First-principles data

| Crystal | Space group | Functional | Result |
|---|---|---|---|
| Ca2Cl8Zr | P21/c, #14 | r2SCAN+rVV10 | heat of formation -2.5 eV atom⁻¹ |
| Li3Sn | Fm-3m, #225 | GGA-PBE | net spin moment 0.0 μ_B/atom |